First-principles data

* bixbyite indium sesquioxide (space group Ia-3), magnesium–germanium defect pair (Mg<sub>In</sub>–Ge<sub>In</sub>), charge +1, spin 1/2, on the In site with 6 O at a mean 2.18 Å and the In site with 6 O at a mean 2.19 Å, about C1 symmetry, nucleus: Ge with 6 O at 1.91 to 1.98 Å, part of the defect, 5.12 Å from the atom with the most spin: r2SCAN on HSE06 geometries (remark: a lower, rearranged state exists) e²qQ/h of ⁷³Ge -11.0 MHz, integrated spin magnetization in the atom's Voronoi volume 0.000 electrons
* Os (osmium) (space group P6<sub>3</sub>/mmc), lithium diffusion by exchange with a vacancy, occupying the Os lattice site, associated with a missing Os atom: DFT-r2SCAN (remark: not checked against measurements) 3D migration barrier 2.79 eV, highest transition-state energy among the impurity hops, referenced to the ground-state impurity–vacancy complex 0.74 eV, E<sub>b</sub>(solute–vacancy), with E<sub>b</sub> > 0 for attraction 0.22 eV